Computed values

Within DD-PBE0 on HSE06 geometries, a defect pair of a germanium dopant on an aluminum site and a nitrogen vacancy in AlN (charge -1, spin 1/2, about Cs symmetry, nucleus: N with 3 Al at 1.87 to 1.90 Å and 1 Ge at 2.01 Å, 4.37 Å from the atom with the most spin, mean of 2 alike) (remark: this charge is never the stable one) is found to have an isotropic ¹⁴N hyperfine coupling a of 10.8 MHz, an axial ¹⁴N hyperfine coupling b (A∥ = a + 2b) of 1.14 MHz, a quadrupole coupling eQVzz/h of ¹⁴N of 1.30 MHz and a net spin on the atom (in its Voronoi cell) of 0.025 electrons.